Simulation summary

Calculations on InAlS$_3$ in P6$_3$/mmc with GGA-PBEsol yield a theoretical energy band gap of 1.13 eV.